SiH3Cl adsorbed on Si0.5Ge0.5(100)-(2×1), with one H on each dimer atom (coverage 0.82 per nm², intact) was studied in RPBE-D3//r2SCAN+rVV10 (remark: not checked against measurements; one random arrangement of the alloy), where its adsorbate binding energy E_b (more negative = stronger binding) equals -0.26 eV.

Within HSE06-D3//r2SCAN+rVV10, TaCl5 on the (0001) face of hydroxylated hexagonal La2O3 with 10.0 OH/nm² (molecular adsorption, coverage 0.83 nm⁻²) (remark: not checked against measurements; one of several forms of this termination; the surface is metastable, as it has a lower form; a bond of the surface opens) is found to have an adsorbate binding energy E_b (more negative = stronger binding) of -4.54 eV.

CF2 on amorphous SiO2 carrying OSiMe3 and OH at 2.1 and 2.1 per nm², respectively (molecular adsorption, coverage 0.69 nm⁻²) was studied in ωB97M-V//r2SCAN+rVV10 (remark: not checked against measurements; one small patch, and a learned potential made the glass; the surface is metastable, as it has a lower form; at best metastable, as a reacted form is lower in r2SCAN+rVV10), where its adsorbate binding energy E_b (more negative = stronger binding) equals -0.30 eV.

Within optB88-vdW//rev-vdW-DF2, MoOBr* on the Si-terminated hexagonal MoSi2(10-11) surface (remark: the same calculation in rev-vdW-DF2 missed its lab check) is found to have an adsorption energy ΔE_ads (exothermic negative) of -5.51 eV and a formation energy ΔE_f with respect to solid molybdenum and gaseous HBr, H2O and H2 of -2.41 eV.